DFT results

1. BHOC(CH₃)(CHC(CH₃)(O))* on Mo(111): RPBE//rev-vdW-DF2 (remark: the same calculation in rev-vdW-DF2 missed its lab check) ΔE_f [BH₃(g)/H₂O(g)/CH₄(g)/H₂(g) reference] 3.50 eV
2. N-doped amorphous In-Zn-O (one N_O, In:Zn = 2:1), E_F = E_C, relative to ½N₂ and ½O₂, O site bonded in the pristine host to In at 2.09, 2.22 and 2.25 Å and Zn at 2.47 Å: r²SCAN (remark: a learned potential made the glass; not checked against measurements, and a related check on crystals missed; a single hole may be bound too weakly; one site in one model) energy required to form the defect in charge state 0 4.70 eV
3. O_i near the a-HfO₂/a-InGaZnO₄ interface, 0.5 Å into the amorphous HfO2 from interface 1, bonded to 1 Hf + 1 O + 1 Zn at charge 0, bonded to 1 Hf + 1 In + 1 Zn at charge -2, Fermi level at the VBM of amorphous InGaZnO4, against O2 molecules: HISS (remark: one site in one model; includes a wider rearrangement of the stack; not converged with the cell's size; its depth differs with its charge; not checked against measurements) formation energy of the -2 charge state 5.21 eV
4. RhCl(CO)/Rh(111) adsorption system: optB88-vdW//rev-vdW-DF2 (remark: the same calculation in rev-vdW-DF2 missed its lab check) E_f [Rh(s)/CH₄(g)/H₂O(g)/HCl(g)/H₂(g) references] 0.25 eV
5. O_i in a-InGaZnO₄, at a site where it rests at charge 0 as a peroxide ion, with O bonded to Zn at 1.97 Å, Zn at 2.02 Å, In at 2.52 Å, and O bonded to Ga at 1.92 Å, In at 2.23 Å, Fermi level at the conduction band minimum, against ½O2: r²SCAN (remark: a learned potential made the glass; not checked against measurements, and a related check on crystals missed; one site in one model) energy required to form the defect in charge state 0 0.80 eV, energy required to form the defect in charge state -2 -0.56 eV
6. SiH₃SiHSiH₃ adsorbed on (112)-oriented, Si-terminated tetragonal MoSi₂ after prior adsorption of 12.1 O atoms/nm², periodic surface cell of 1.24 square nanometres: r2SCAN+rVV10//rev-vdW-DF2 (remark: the same calculation in rev-vdW-DF2 missed its lab check on clean surfaces; the surface itself rearranges; the layer has a lower arrangement that the search missed; may include a further rebuilding of the surface) formation energy relative to SiH₄(g) and H₂(g) -0.56 eV, change in E_ads with respect to the pristine surface (positive = less strongly bound) 0.53 eV
7. amorphous In₂O₃ with one O atom replaced by N, at an O site with original In–O bond lengths of 2.09, 2.10 and 2.17 Å, E_F at the CBM, referenced to ½N₂ and ½O₂: HSE06 (remark: a learned potential made the glass; not checked against measurements, and a related check on crystals missed; a single hole may be bound too weakly; one site in one model) energy required to form the defect in charge state 0 4.42 eV
8. adsorbed TiCl on Si–Ti-terminated C54-TiSi₂(131) (lattice constants ordered a < b < c): optB88-vdW//rev-vdW-DF2 (remark: the same calculation in rev-vdW-DF2 missed its lab check) E_form (ref. Ti(s), HCl(g), H₂(g)) -2.45 eV
9. Cl-doped amorphous In-Zn-O (one Cl_O, In:Zn = 1:1), at an O site originally bonded to Zn at 1.96 Å, In at 2.09 Å, In at 2.14 Å, Zn at 2.22 Å, Fermi level at the conduction band minimum, against ½Cl2 and ½O2: DD-PBE0 (remark: a learned potential made the glass; not checked against measurements; one site in one model) energy required to form the defect in charge state +1 1.19 eV
10. N vacancy near the interface of Si₃N₄ deposited on the polar faces of GaN, 1.4 Å into the GaN from interface 1, the Ga face, (0001), of GaN against Si3N4, at a site bonded to 4 Ga, Fermi level at the VBM of GaN, against N2 molecules: HSE06 (remark: one site in one model; not checked against measurements) formation energy of the +3 charge state -0.04 eV, formation energy of the +2 charge state 0.48 eV, formation energy of the +1 charge state 0.84 eV, formation energy of the 0 charge state 3.86 eV, formation energy of the -1 charge state 7.06 eV
11. F_i in a-Ga-Zn-O (Ga:Zn = 1:2), site where it relaxes to a fluoride ion in the -1 charge state, d(F–Zn) = 2.04, 2.07, 2.23 Å, E_F = E_C, μ_F = ½E(F₂): HSE06 (remark: a learned potential made the glass; not checked against measurements; one site in one model) energy required to form the defect in charge state -1 -3.57 eV
12. SiHN(C(CH₃)(NCH(CH₃)₂))(CH(CH₃)₂)* on Ni/Si-terminated NiSi(111): r2SCAN+rVV10//rev-vdW-DF2 (remark: the same calculation in rev-vdW-DF2 missed its lab check; the surface itself rearranges) ΔE_f [CH₄(g)/NH₃(g)/SiH₄(g)/H₂(g) reference] 4.90 eV
13. Co(cyclo[CCHCHCHCH]) adsorbed on Co/Si-terminated CoSi(100) precovered with 15.4 Si per nm², 1.17 nm² cell: rev-vdW-DF2 (remark: this method missed its lab check on clean surfaces; the surface itself rearranges) E_form (ref. Co(s), CH₄(g), H₂(g)) 4.38 eV, change in E_ads with respect to the pristine surface (positive = less strongly bound) -0.75 eV
14. Ru(CO) on CO-precovered Ru(0001) (7.9 CO/nm²), periodic surface cell of 1.02 square nanometres: RPBE//rev-vdW-DF2 (remark: the same calculation in rev-vdW-DF2 missed its lab check on clean surfaces; an adsorbed state may be short-lived) E_form using solid Ru and CH₄, H₂O and H₂ gases as references 4.18 eV, change in E_ads with respect to the pristine surface (positive = less strongly bound) 1.66 eV
15. nitrogen-on-oxygen substitutional defect in amorphous indium-gallium-zinc oxide (In:Ga:Zn molar ratio of 4:2:3), Fermi level at E_c, reference states 1/2 N₂ and 1/2 O₂, first shell of the O site before defect formation: Ga 1.82 Å, Zn 1.97 Å, Zn 2.02 Å, In 2.26 Å: r²SCAN (remark: a learned potential made the glass; not checked against measurements, and a related check on crystals missed; a single hole may be bound too weakly; one site in one model) energy required to form the defect in charge state 0 4.89 eV
16. V_O near the interface of SiO₂ on Si₀.₅Ge₀.₅(001), Si₀.₅Ge₀.₅ lattice-matched in plane to Si, within amorphous SiO₂ at 0.7 Å from interface 2, bonded neighbors of site: 2 Si, E_F − E_V(Si₀.₅Ge₀.₅) = 0, vs. molecular O₂: r²SCAN (remark: one site in one model; not checked against measurements) formation energy of the +2 charge state 8.60 eV, formation energy of the +1 charge state 7.98 eV, formation energy of the 0 charge state 5.72 eV
17. H_i in a-In-Ga-O (In:Ga = 1:5), O of the OH group coordinated to 2 In + 1 Ga, avg. of 5 sites, ε_F at CBM, vs. 1/2 H₂: HSE06 (remark: a learned potential made the glass; not checked against measurements) energy required to form the defect in charge state +1 -0.02 eV
18. CH₃NHCH₂/Co(0001) adsorption system: r2SCAN+rVV10//rev-vdW-DF2 (remark: the same calculation in rev-vdW-DF2 missed its lab check) ΔE_form with CH₄, NH₃ and H₂ gases as the energy reference 1.47 eV
19. CHCHCHCHCCHCHCH adsorbed on Al-terminated θ-CuAl2(001): r2SCAN+rVV10//rev-vdW-DF2 (remark: the same calculation in rev-vdW-DF2 missed its lab check) formation energy relative to CH₄(g) and H₂(g) 9.62 eV
20. Al(CH₃CH(CH₂)CH₃)F adsorbate on the CoAl(110) slab with a terminating layer of Al and Co: r2SCAN+rVV10//rev-vdW-DF2 (remark: the same calculation in rev-vdW-DF2 missed its lab check; the slab's lower magnetic state isn't used) E_form using solid Al and CH₄, HF and H₂ gases as references -0.33 eV
21. N-doped amorphous Ga-Zn-O (one N_O, Ga:Zn = 1:1), on a threefold O site with Ga (1.83, 1.84 Å) and Zn (1.98 Å) neighbors in the defect-free host, Fermi energy at the conduction band edge, with respect to ½N₂ and ½O₂: r²SCAN (remark: a learned potential made the glass; not checked against measurements, and a related check on crystals missed; one site in one model) energy required to form the defect in charge state -1 3.43 eV
22. V_O in a-In-Zn-O (In:Zn = 5:1), mean over 3 sites with 4 In around the O site, Fermi level at the conduction band minimum, against ½O2: HSE06 (remark: a learned potential made the glass; not checked against measurements; some of its traps are shallow in r2SCAN, and may ionise in a larger cell) energy required to form the defect in charge state 0 3.25 eV
23. oxygen interstitial defect in amorphous In-Ga-Zn oxide of metal composition In:Ga:Zn = 2:1:1, at a site where it rests at charge 0 as a peroxide ion, with O bonded to Zn at 2.06 Å, In at 2.18 Å, In at 2.40 Å, and O bonded to In at 2.16 Å, In at 2.19 Å, Zn at 2.28 Å, Fermi level at the conduction band minimum, against ½O2: r²SCAN (remark: a learned potential made the glass; not checked against measurements, and a related check on crystals missed; one site in one model) energy required to form the defect in charge state 0 0.85 eV, energy required to form the defect in charge state -2 -0.55 eV
24. nitrogen-on-oxygen substitutional defect in amorphous indium-gallium-zinc oxide (In:Ga:Zn molar ratio of 1:4:1), at an O site with original Ga–O bond lengths of 1.80, 1.81 and 2.03 Å, E_F at the CBM, referenced to ½N₂ and ½O₂: r²SCAN (remark: a learned potential made the glass; not checked against measurements, and a related check on crystals missed; one site in one model; includes a lasting rearrangement of the glass) energy required to form the defect in charge state +1 5.28 eV